DFT results

We ran r²SCAN+rVV10 on Li substituting for Au (next to 9 Au and 3 Cu) in Au5Cu in P-62m (1 in 30) and found that its energy of substitution is -1.07 eV.

When the In_{Al} defect in intermetallic YCuAl in P31m (sublattice concentration 1/9) is calculated with r²SCAN+SOC, the energy of substitution is 0.04 eV.

We ran r2SCAN on the Fe_{Pt} defect in intermetallic Y2PtAg in P4/mmm (sublattice concentration 1/8) (remark: doubtful) and found that its energy of substitution is 3.22 eV.

When the Ca_{Mg} defect in MgCN2 in R-3m (sublattice concentration 1/16) is calculated with PBEsol, the energy of substitution is -0.79 eV.

We ran MACE-MPA-0 (machine-learned potential) on the C_{O} defect in pyrite-type PbO2 in Pa-3 (sublattice concentration 1/16) and found that its energy of substitution is 2.32 eV.

We ran r²SCAN+SOC on Te substituting for As in Sc4PAsSb2 in P2/m (1 in 4) (remark: doubtful: it includes the strain energy of another functional's geometry) and found that its energy of substitution is 0.40 eV.

We ran r²SCAN+D3(BJ)-ATM on the Mg_{Ti} defect (site 2 of 2) in Ti4InC2P in P-6m2 (sublattice concentration 1/16) and found that its energy of substitution is 2.23 eV.

We ran r²SCAN+D3(BJ) on La substituting for Sr in SrAu4Sn in F-43m (1 in 4) (remark: doubtful: it includes the strain energy of another functional's geometry) and found that its energy of substitution is -0.58 eV.